With HISS, we obtain for V_O defect in the interface region of a-La2O3 on a-SiO2 (1.8 Å into the amorphous La2O3 from interface 1, site bonded to 4 La, E_F at the VBM of amorphous La2O3, vs. O2 molecules) (remark: one site in one model; not checked against measurements) a formation energy (charge 0) of 6.68 eV.
With r2SCAN+rVV10, we obtain for H-covered Co(0001) at a coverage of 14.3 H atoms/nm², starting from the clean surface (A = 0.63 nm² per surface cell) a number of broken back bonds in the cell of 0.
Calculations on a Si atom (bonded to 2 O at 1.76 to 1.79 Å, 1 C at 1.81 Å and 1 Si at 2.31 Å; 2.6 Å from the defect's centre; 0.8 Å into the amorphous SiO2 from the interface) at Si on C's site (charge +2; 0.3 Å into the 4H-SiC from the interface) in a stack of SiO2 film on (11-20)-oriented 4H-SiC with HSE06 ΔSCF (remark: atoms' shifts narrowly missed their lab check; one small model of the interface; includes a wider rearrangement of the stack; atoms move off their sites; the frozen core made Si's shifts 12% too large in test molecules; includes this model's interface dipole; not converged with the cell's size) yield a core-level Si 2p binding-energy shift (relative to the mean line inside the 4H-SiC without the defect) of 2.24 eV.
Calculations on aqueous Si-O scission with HF as the etching species (Si(OH)2F-OSi(OH)3 cluster for SiO2) (microsolvated by 4 extra waters, 1 mol/L etchant, associative route) with ωB97M-V/SMD//B3LYP-D4 (remark: this method missed its lab check) yield a Gibbs energy of the reactant complex relative to the separated reactants (25 °C) of 12.0 kJ/mol, a Gibbs energy of the first transition state relative to the separated reactants (Si-F forms, 25 °C) of 38.4 kJ/mol, a Gibbs energy of the first intermediate relative to the separated reactants (adduct, 25 °C) of 17.2 kJ/mol, a Gibbs energy of the second transition state relative to the separated reactants (H transfer, 25 °C) of 34.6 kJ/mol, a Gibbs energy of the second intermediate relative to the separated reactants (adduct, 25 °C) of 30.7 kJ/mol and a Gibbs energy of the third transition state relative to the separated reactants (Si-O breaks, 25 °C) of 37.2 kJ/mol.
With DD-PBE0 on r2SCAN geometries, we obtain for an extra Ti atom in silicon-rich hydrogenated amorphous silicon nitride (SiN:H) with 13% H (charge +1, mean over cells) (remark: not checked against measurements; the glass is a bond-switching model) a barrier to migrate 10 Å from its lowest site of 3.05 eV.
With PBEsol ΔSCF on r2SCAN+rVV10 geometries, we obtain for a C atom (in CH3; bonded to 3 H, and to Al of the surface) of reacted SiMe3(NHSiMe3) (split into C5H16NSi2 (on Al and N) and CH3 (on Al)) on AlN(10-10) (clean surface) (coverage = 0.59/nm2) (remark: its lab check passed, but had no case like this; other products may be lower) a core-level C 1s binding energy (from the vacuum level of the adsorbate-free surface, calibrated to one measured line) of 287.99 eV.
Calculations on the Ga_Mg–H_i complex in MgO (magnesium monoxide) (charge state 0, C_3v symmetry) with r2SCAN yield a bond length H-Ga (at the defect) of 1.460 Å and a net spin moment of 0 μB.
With PBEsol ΔSCF on r2SCAN+rVV10 geometries, we obtain for a C atom (in C4H10O3P; bonded to 2 H and 2 C; one of 2 alike) of reacted BuPO3H2 (split into C4H10O3P (on Hf) and H (on O)) on OH-terminated amorphous HfO2 (6.7 OH nm⁻²) (coverage = 0.42/nm2) (remark: not checked against measurements; one small patch, and a learned potential made the glass; other products may be lower) a core-level C 1s binding-energy shift (relative to C bonded to 2 H and 2 C in gaseous BuPO3H2, a mean over 2 such atoms) of -0.97 eV.
With r2SCAN-D4/SMD//B3LYP-D4, we obtain for the splitting of the silicon–bromine bond of Si(SiH3)3–Br (a cluster mimicking silicon etched with a halogen) by HF2⁻ in water (microsolvated by 6 extra waters, 1 mol/L etchant, associative route) (remark: this method missed its lab check; the change with temperature is unreliable) a log10 of the Eyring rate per bond in s⁻¹ (80 °C, 1 mol/L of etchant) of 7.3.
With HSE06, we obtain for the point defect H_i in BN (boron nitride) (F-43m) (μ_tot(q = 0) = 1 μB, μ_tot(q = -1) = 0 μB, q = -1 in a metastable atomic configuration) (remark: such values missed their lab check) an emission width at 0 K (hole capture at charge -1) of 0.80 eV.
With PBEsol, we obtain for Br migration by the interstitial mechanism in wurtzite BeO (P63mc) (path: the lowest for long-range travel within one plane, charge +1) (remark: not checked against measurements) a migration barrier of 1.78 eV.
With LAK on r2SCAN geometries, we obtain for a Ga atom (bonded to 4 O at 1.83 to 1.95 Å) in amorphous indium gallium oxide with an atomic In:Ga ratio of 1:2 (quenched structure 3, no defects) (remark: such values missed their lab check; a learned potential made the glass) a quadrupole coupling C_Q of ⁷¹Ga of 22.7 MHz.